r²SCAN+U run on VTa₃Sr₄O₁₂ (Im3̄m, no. 229) finished: absolute value of the spin moment μ_S at the V site (SOC included) = 1.91 Bohr magnetons, net μ_spin (SOC) = 2.03 μB per formula unit
r²SCAN+rVV10 run on NpBaK₂S₄ (P2/m, no. 10) finished: absolute value of the spin moment μ_S at the Np site (SOC included) = 2.80 Bohr magnetons, net μ_spin (SOC) = 2.87 μB per formula unit